DFT results

[DFT-r2SCAN] BaRh2GaGe (I4mm): formation enthalpy = -0.78 eV/atom
[DFT-r2SCAN] HfRhGa2 (Cmcm): formation enthalpy = -0.72 eV/atom